DFT results

## V3O2F5 [Immm], T = 300 K
r2SCAN+U results
median phonon mean free path for heat conduction: 100 nm
median velocity of the phonons responsible for heat conduction: 3.1 km/s
median phonon lifetime (heat-carrying modes): 27 ps

## V2Mn2BaO8 [I41/acd], T = 300 K
r2SCAN+U results
median phonon mean free path for heat conduction: 14 nm
median velocity of the phonons responsible for heat conduction: 2.2 km/s
median phonon lifetime (heat-carrying modes): 6.1 ps

## LaBN2 [P-1], T = 600 K
r2SCAN results
median phonon mean free path for heat conduction: 16 nm
median velocity of the phonons responsible for heat conduction: 2.7 km/s
median phonon lifetime (heat-carrying modes): 5.3 ps

## Zr3Ba2S8 [C2/m], T = 600 K
r2SCAN+rVV10 results
median phonon mean free path for heat conduction: 20 nm
median velocity of the phonons responsible for heat conduction: 2.3 km/s
median phonon lifetime (heat-carrying modes): 7.8 ps

## Mn3SbTe3 [P63/m], T = 300 K
r2SCAN+rVV10 results
median phonon mean free path for heat conduction: 17 nm
median velocity of the phonons responsible for heat conduction: 1.4 km/s
median phonon lifetime (heat-carrying modes): 12 ps

## CrAsTe [P213], T = 600 K
r2SCAN results
median phonon mean free path for heat conduction: 69 nm
median velocity of the phonons responsible for heat conduction: 2.4 km/s
median phonon lifetime (heat-carrying modes): 27 ps

## MgCaGe [Pnma], T = 600 K
r2SCAN results
median phonon mean free path for heat conduction: 12 nm
median velocity of the phonons responsible for heat conduction: 3.0 km/s
median phonon lifetime (heat-carrying modes): 4.3 ps

## nadorite (PbSbO2Cl), T = 300 K
r2SCAN results
median phonon mean free path for heat conduction: 5.4 nm
median velocity of the phonons responsible for heat conduction: 1.8 km/s
median phonon lifetime (heat-carrying modes): 4.2 ps